crystal; space group; method; result
C10H14Cl2F5N3Ti; C2/c; r2SCAN+rVV10; "C 2p orbital occupancy per atom 2.6; centre of gravity of the occupied C 2p states with respect to the top of the valence band -5.96 eV; Cl 3p orbital occupancy per atom 5.5; centre of gravity of the occupied Cl 3p states with respect to the top of the valence band -2.72 eV; F 2p orbital occupancy per atom 5.1; centre of gravity of the occupied F 2p states with respect to the top of the valence band -6.95 eV"
orthorhombic manganese tetraboride (MnB4); #71; r²SCAN; "Mn 3d orbital occupancy per atom 5.9; band center ε_3d − EF of occupied Mn states -3.15 eV; B 2p orbital occupancy per atom 2.4; band center ε_2p − EF of occupied B states -6.04 eV"
trigonal CdLaRbCl6; #163; r2SCAN+rVV10; "Rb 4p orbital occupancy per atom 6.0; centre of gravity of the occupied Rb 4p states with respect to the top of the valence band -8.02 eV; La 5d orbital occupancy per atom 1.5; La 4f orbital occupancy per atom 0.2; centre of gravity of the occupied La 4f states with respect to the top of the valence band -0.55 eV; Cd 4d orbital occupancy per atom 10"
AcIrAsO; P4/nmm; r²SCAN; "As 4s orbital occupancy per atom 1.6; band center ε_4s − EF of occupied As states -12.52 eV; As 4p orbital occupancy per atom 3.4; band center ε_4p − EF of occupied As states -4.94 eV; O 2p orbital occupancy per atom 4.6; band center ε_2p − EF of occupied O states -4.19 eV"